First-principles data

With RPBE//rev-vdW-DF2, we obtain for the reaction MoI2* + H* → MoI* + HI* on Mo(321) (remark: no saddle, and the path may rise further; the top lies below the separated reactants or products) a peak energy of the proposed reaction pathway with respect to the separately adsorbed reactants of 2.07 eV.

Calculations on gaseous MoCl2Br (name: bromodichloromolybdenum) with ωB97M-V without VV10//ωB97X-D3(BJ) yield a permanent dipole moment (PDM) of 0.10 D.

Calculations on a Br atom (in Br2HHfO; bonded to Hf, and to Hf of the surface; one of 2 alike) of the adsorbed product of the step O-HfBr3* + H2O → O-HfBr2(OH)* + HBr (earlier: HfBr4 binds at O-H and loses Br as HBr) on surface-hydroxylated m-HfO2(-111) (2.3 OH_t and 2.3 OH_br per nm²) (coverage 0.76 per nm²) with HSE06 ΔSCF on r2SCAN+rVV10 geometries (remark: its lab check passed, but had no case like this; the product may have lower forms) yield a BE(Br 3d5/2) relative to E_vac of the surface prior to adsorption (single-line experimental calibration) of 73.95 eV.

With PBEsol, we obtain for t-Hf0.5Zr0.5O2:Ba (P42/nmc) with 6.25% Ba on the cation sublattice and 3.12% charge-compensating V_O on the O sublattice (clamped to the polar phase's (111) plane at -2% biaxial strain, in its own lowest orientation, one quasi-random Hf15Zr15Ba2O62 cell) (remark: not checked against measurements; the tetragonal cell is distorted, and is tetragonal only on average) a calculated bandgap energy (counting any defect levels) of 3.76 eV.